## Hg7S3SeTe3 (No. 160), lattice fixed to that of Cd7S3SeTe3
DFT-HSE06 results
theoretical VBM–CBM gap: 0.0 eV